Calculated properties

According to r²SCAN, CdHg3S2Te2 (space group Amm2) has a shear modulus (Hill average) of 11.20 GPa, a Young's modulus (Hill average) of 31.16 GPa, a Poisson's ratio (Hill average) of 0.391, a longitudinal speed of sound in a polycrystal of 2.988 km/s, a transverse speed of sound in a polycrystal of 1.263 km/s and an elastic Debye temperature of 136.0 K. According to PET-OMAD-S (machine-learned potential), WMo2Ga (space group P4_2/mmc) has a shear modulus (Hill average) of 120.7 GPa, a Young's modulus (Hill average) of 310.1 GPa, an elastic constant C11 of 456.0 GPa, an elastic constant C12 of 131.2 GPa, an elastic constant C13 of 129.1 GPa and an elastic constant C33 of 467.5 GPa. At the r²SCAN level, YInN2 (space group Pmmm) shows a shear modulus (Hill average) of 101.3 GPa, a Young's modulus (Hill average) of 254.5 GPa, a Poisson's ratio (Hill average) of 0.256, a longitudinal speed of sound in a polycrystal of 6.626 km/s, a transverse speed of sound in a polycrystal of 3.794 km/s and an elastic Debye temperature of 524.8 K. At the SevenNet-0 (machine-learned potential) level, Nb2BAs (space group P6_3/mmc) shows a shear modulus (Hill average) of 45.64 GPa, a Young's modulus (Hill average) of 126.9 GPa, an elastic constant C11 of 243.5 GPa, an elastic constant C12 of 180.2 GPa, an elastic constant C13 of 153.1 GPa and an elastic constant C33 of 280.3 GPa. According to MACE-MPA-0 (machine-learned potential), CoIn2 (space group I4/mcm) has a shear modulus (Hill average) of 43.08 GPa, a Young's modulus (Hill average) of 107.8 GPa, an elastic constant C11 of 139.7 GPa, an elastic constant C12 of 65.00 GPa, an elastic constant C13 of 36.43 GPa and an elastic constant C33 of 106.7 GPa. According to SevenNet-0 (machine-learned potential), Nb5VMoMn (space group Amm2) has a shear modulus (Hill average) of 28.12 GPa, a Young's modulus (Hill average) of 80.35 GPa, a highest zone-centre vibration of the computed cell of 222.6 cm⁻¹, an energy of mixing from Nb6MoMn and V6MoMn in the Cmmm structure of 29.06 meV/atom, a Poisson's ratio (Hill average) of 0.429 and a longitudinal speed of sound in a polycrystal of 5.183 km/s. At the r²SCAN level, K4SrCd3Bi4 (space group I-42m) shows a shear modulus (Hill average) of 10.71 GPa, a Young's modulus (Hill average) of 27.29 GPa, an energy of mixing from KSrBi and KCdBi in the P4/nmm structure of -6.472 meV/atom, a Poisson's ratio (Hill average) of 0.274, a longitudinal speed of sound in a polycrystal of 2.531 km/s and a transverse speed of sound in a polycrystal of 1.413 km/s. At the MACE-MPA-0 (machine-learned potential) level, YScTa2O8 (space group P2) shows a shear modulus (Hill average) of 53.10 GPa, a Young's modulus (Hill average) of 141.9 GPa, a Poisson's ratio (Hill average) of 0.337, a longitudinal speed of sound in a polycrystal of 5.608 km/s, a transverse speed of sound in a polycrystal of 2.784 km/s and an elastic Debye temperature of 399.8 K. According to SevenNet-0 (machine-learned potential), Ti6CrGa5 (space group Immm) has a shear modulus (Hill average) of 20.30 GPa, a Young's modulus (Hill average) of 57.60 GPa, a Poisson's ratio (Hill average) of 0.419, a longitudinal speed of sound in a polycrystal of 4.893 km/s, a transverse speed of sound in a polycrystal of 1.825 km/s and an elastic Debye temperature of 246.7 K. At the PET-OMat-S (machine-learned potential) level, BaNiPtP3 (space group P21/c) shows a shear modulus (Hill average) of 34.62 GPa, a Young's modulus (Hill average) of 90.68 GPa, a highest zone-centre vibration of the computed cell of 459.0 cm⁻¹, an energy of mixing from BaPt2P3 and BaNi2P3 in the P21/c structure of 26.76 meV/atom, a Poisson's ratio (Hill average) of 0.310 and a longitudinal speed of sound in a polycrystal of 4.519 km/s. At the SevenNet-l3i5 (machine-learned potential) level, TiAg4 (space group Immm) shows a shear modulus (Hill average) of 29.71 GPa, a Young's modulus (Hill average) of 81.38 GPa, a Poisson's ratio (Hill average) of 0.370, a longitudinal speed of sound in a polycrystal of 3.998 km/s, a transverse speed of sound in a polycrystal of 1.818 km/s and an elastic Debye temperature of 234.1 K. At the GGA-PBEsol level, Rb2NaMnH6 (space group P-3m1) shows a shear modulus (Hill average) of 8.36 GPa, a Young's modulus (Hill average) of 20.57 GPa, an elastic constant C11 of 27.74 GPa, an elastic constant C12 of 9.10 GPa, an elastic constant C13 of -0.60 GPa and an elastic constant C33 of 43.79 GPa. According to SevenNet-l3i5 (machine-learned potential), La4GeSb (space group P2_1/m) (remark: doubtful: it relaxed to a cell whose proportions differ from the given one's by over 8%) has a shear modulus (Hill average) of 12.74 GPa, a Young's modulus (Hill average) of 34.82 GPa, a Poisson's ratio (Hill average) of 0.366, a longitudinal speed of sound in a polycrystal of 3.069 km/s, a transverse speed of sound in a polycrystal of 1.411 km/s and an elastic Debye temperature of 148.4 K. According to PET-OMat-S (machine-learned potential), HfTiN2 (space group I4_1/amd) has a shear modulus (Hill average) of 134.1 GPa, a Young's modulus (Hill average) of 342.7 GPa, an elastic constant C11 of 491.4 GPa, an elastic constant C12 of 158.6 GPa, an elastic constant C13 of 129.1 GPa and an elastic constant C33 of 497.0 GPa. According to EAM (force field), AgPtCu10 (space group I4/mmm) has a shear modulus (Hill average) of 33.13 GPa, a Young's modulus (Hill average) of 90.06 GPa, a highest zone-centre vibration of the computed cell of 258.0 cm⁻¹, a Poisson's ratio (Hill average) of 0.359, a longitudinal speed of sound in a polycrystal of 3.816 km/s and a transverse speed of sound in a polycrystal of 1.789 km/s. According to SevenNet-0 (machine-learned potential), Ca5ZnO6 (space group C2/m) has a shear modulus (Hill average) of 56.60 GPa, a Young's modulus (Hill average) of 144.2 GPa, a Poisson's ratio (Hill average) of 0.274, a longitudinal speed of sound in a polycrystal of 6.988 km/s, a transverse speed of sound in a polycrystal of 3.900 km/s and an elastic Debye temperature of 543.5 K. At the PET-OMAD-S (machine-learned potential) level, NaSrPb3B3N6 (space group R-3m) shows a shear modulus (Hill average) of 59.06 GPa, a Young's modulus (Hill average) of 142.5 GPa, a highest zone-centre vibration of the computed cell of 1650 cm⁻¹, a Poisson's ratio (Hill average) of 0.206, a longitudinal speed of sound in a polycrystal of 4.886 km/s and a transverse speed of sound in a polycrystal of 2.973 km/s. According to rVV10, WMo3S3Te5 (space group Pm) has a shear modulus (Hill average) of 25.97 GPa, a Young's modulus (Hill average) of 64.71 GPa and a Poisson's ratio (Hill average) of 0.246. According to MACE-MPA-0 (machine-learned potential), CsNa2TaS4 (space group I-42m) has a shear modulus (Hill average) of 9.28 GPa, a Young's modulus (Hill average) of 24.30 GPa, an elastic constant C11 of 41.04 GPa, an elastic constant C12 of 17.95 GPa, an elastic constant C13 of 14.53 GPa and an elastic constant C33 of 23.78 GPa. At the GGA-PBEsol level, CdHgSeTe (space group Pmc2_1) shows a shear modulus (Hill average) of 13.56 GPa, a Young's modulus (Hill average) of 37.00 GPa and a Poisson's ratio (Hill average) of 0.365. At the PET-OMAD-S (machine-learned potential) level, CaTi2WO8 (space group C2/m) (remark: doubtful: it relaxed to a cell whose proportions differ from the given one's by over 8%) shows a shear modulus (Hill average) of 60.66 GPa, a Young's modulus (Hill average) of 151.6 GPa, a Poisson's ratio (Hill average) of 0.249, a longitudinal speed of sound in a polycrystal of 5.837 km/s, a transverse speed of sound in a polycrystal of 3.373 km/s and an elastic Debye temperature of 492.2 K. At the MACE-MPA-0 (machine-learned potential) level, MgCdCoAs2O8 (space group P1) shows a shear modulus (Hill average) of 29.88 GPa, a Young's modulus (Hill average) of 77.75 GPa, a highest zone-centre vibration of the computed cell of 846.9 cm⁻¹, a Poisson's ratio (Hill average) of 0.301, a longitudinal speed of sound in a polycrystal of 4.843 km/s and a transverse speed of sound in a polycrystal of 2.584 km/s. At the PET-OMAD-S (machine-learned potential) level, Hf4SiP (space group P4/mcc) shows a shear modulus (Hill average) of 79.51 GPa, a Young's modulus (Hill average) of 198.2 GPa, an elastic constant C11 of 232.7 GPa, an elastic constant C12 of 85.29 GPa, an elastic constant C13 of 85.87 GPa and an elastic constant C33 of 195.0 GPa. According to GGA-PBEsol, Ti3SiO8 (space group Immm) has a shear modulus (Hill average) of 123.3 GPa, a Young's modulus (Hill average) of 315.7 GPa, a Poisson's ratio (Hill average) of 0.280, a longitudinal speed of sound in a polycrystal of 9.722 km/s, a transverse speed of sound in a polycrystal of 5.372 km/s and an elastic Debye temperature of 835.4 K.